DFT results

At the rev-vdW-DF2//r2SCAN+rVV10 level, the etch step (*O)3ZrF + H2O(g) → (*O)2ZrF(OH)···*OH (H2O adding across the Zr-O back bond; Zr in place of the reacting Si atom) on α-cristobalite SiO2(101) with 4.9 single silanols per nm² (1.63 nm² cell) (remark: not checked against measurements) shows an E_ads = E(surface + reactant) − E(surface) − E(reactant) of -0.97 eV, a reaction energy from separated reactants to product of -0.27 eV and a net energy change from non-interacting reactants to product at the preferred site among those tested of -0.71 eV.

According to RPBE//r2SCAN+rVV10, the etch step (*Ge)(*Si)SiCl2 + HCl(g) → (*Ge)SiCl3 + *SiH (HCl breaking the Si-Si back bond; once the site has reacted with 1 Cl2) on (100)-(2×1) Si0.5Ge0.5 with one Cl on each dimer atom (surface unit cell of 1.22 nm²) (remark: not checked against measurements; includes the strain of a crowded layer; one random arrangement of the alloy) has an E_ads of the reactant prior to reaction (more negative = stronger binding) of 0.06 eV and a reaction energy from the separated reactants to the product of -0.23 eV.

At the rev-vdW-DF2//r2SCAN+rVV10 level, the reaction AsH3(g) → AsH2* + H* (dissociative adsorption) at the two atoms of one dimer (bare Ge and bare Ge) on clean strained Ge(001)-(2×1), ε∥ = −3.0% (surface cell area 2.41 nm²) (remark: not checked against measurements) shows an adsorption energy before reaction, E(adsorbed) − E(separated) of -0.62 eV and a reaction energy relative to the separated reactants of -1.35 eV.

According to HSE06-D3(BJ)//r2SCAN+rVV10, the reaction SiCl2(g) + H* → SiHCl2* (insertion in a surface bond) at a surface Si atom on H-passivated Si(110) (surface cell area 1.25 nm²) (remark: not checked against measurements) has an adsorption energy before reaction, E(adsorbed) − E(separated) of -0.65 eV and a reaction energy relative to the separated reactants of -2.05 eV.